First-principles data

When monoclinic As2 Cd2 Ge1 P2 Si1 in C2 is calculated with PBE0 (remark: doubtful: it includes the strain energy of another functional's geometry), the E_mix (ref. Cd2GeSiP4 and Cd2GeSiAs4, both I-4) is 6.301 meV atom⁻¹.